Crystal, Symmetry, System, Theory, Result
SnBi2Se2Te2, "R3m, no. 160", "freestanding sheet, layer number N = 1", rev-vdW-DF2, mean nearest-neighbor separation 2.967 Å; vertical height h between the lowest and highest atoms 11.21 Å; lattice constant a 4.262 Å
(110)-oriented Ir4ZnAlB4 surface, "C2/m, no. 12", slab thickness = 8.5 Å, GGA-PBE, vacuum work function 4.3 eV
TaNbGa6, C2/m, -, PET-MAD-S 1.6 (machine-learned potential), Voigt–Reuss–Hill shear modulus 72.42 GPa; Young's modulus E in the Hill approximation 178.9 GPa
CdCaAsCl, "P-6m2, no. 187", -, GGA-PBE, atomic volume 29 Å³/atom